Calculated properties

* bare RuAl(110), surface Ru atom (bonded to 6 Al and 4 Ru, and to Cl and Al of the adsorbate; 0.1 Å above the adsorbate-free surface's top heavy atom; one of 2 alike) beside intact adsorbed AlMeCl2, coverage 1.00 per nm²: RPBE ΔSCF on r2SCAN+rVV10 geometries (remark: its lab check passed, but had no case like this; at best metastable, as a reacted form is lower) core-level Ru 3d5/2 binding-energy shift (relative to the substrate's own line) 0.13 eV